{"formula": "CoGaAl2", "sg": "Cmcm", "xc": "DFT (r2SCAN)", "cell volume per atom [Å3/atom]": 13.8}
{"formula": "ScMgIr2", "sg": "Fm-3m, cubic", "xc": "DFT (r2SCAN)", "cell volume per atom [Å3/atom]": 15.7}
{"formula": "Ru2NbO6", "sg": "Pmmn, orthorhombic", "xc": "DFT (r2SCAN)", "cell volume per atom [Å3/atom]": 11.0}
{"formula": "Mg3W4(OH)S8Cl5", "sg": "P3", "xc": "DFT (r2SCAN)", "cell volume per atom [Å3/atom]": 20.3}
{"formula": "ScPt6Bi2", "sg": "I4mm, tetragonal", "xc": "DFT (r2SCAN)", "cell volume per atom [Å3/atom]": 19.4}
{"formula": "Zn4SeS3", "sg": "P-43m, cubic", "xc": "DFT (r2SCAN)", "cell volume per atom [Å3/atom]": 20.3}
{"formula": "Ge5O8", "sg": "P21/c, monoclinic", "xc": "DFT (r2SCAN)", "cell volume per atom [Å3/atom]": 11.4}
{"formula": "Sr8CuIn14SbSe16S16", "sg": "Pm, monoclinic", "xc": "HSEsol", "cell volume per atom [Å3/atom]": 26.6}
{"formula": "MnZr3Se7", "sg": "P-3", "xc": "r2SCAN+rVV10", "cell volume per atom [Å3/atom]": 24.4}
{"formula": "Ba7(BO3)3(PO4)Te", "sg": "P63mc, hexagonal", "xc": "DFT (r2SCAN)", "cell volume per atom [Å3/atom]": 17.0}
{"formula": "Y3C4", "sg": "P4/mnc, tetragonal", "xc": "DFT (r2SCAN)", "cell volume per atom [Å3/atom]": 15.1}
{"formula": "LiAgAu2Ti2O6", "sg": "C2/m, monoclinic", "xc": "DFT (r2SCAN)", "cell volume per atom [Å3/atom]": 12.2}
{"formula": "Mn2VAl", "sg": "Fm-3m, cubic", "xc": "DFT (r2SCAN)", "cell volume per atom [Å3/atom]": 13.9}
{"formula": "AcAl4", "sg": "I4/mmm, tetragonal", "xc": "DFT-PBEsol", "cell volume per atom [Å3/atom]": 21.9}
{"formula": "ScRu2", "sg": "Fd-3m, cubic", "xc": "DFT (r2SCAN)", "cell volume per atom [Å3/atom]": 16.2}
{"formula": "CsSc2ZrSbTe3", "sg": "R3m, rhombohedral", "xc": "DFT (r2SCAN)", "cell volume per atom [Å3/atom]": 30.3}